hydroxylated monoclinic ZrO2(-111), with 4.5 bridging OH per nm², surface Zr atom (bonded to 6 O, and to I of the adsorbate; 1.5 Å below the adsorbate-free surface's top heavy atom; one of 2 alike) beside intact adsorbed HfI4, coverage 0.75 per nm²
functional: r²SCAN on r²SCAN+rVV10 geometries
remark: a bond of the surface opens
ground-state Bader charge of Zr: 2.62 e
Zr Bader charge (core-hole state, incl. hole charge): 2.63 e
spread of the Zr 3d5/2 initial-state shifts across like atoms (highest minus lowest): 0.05 eV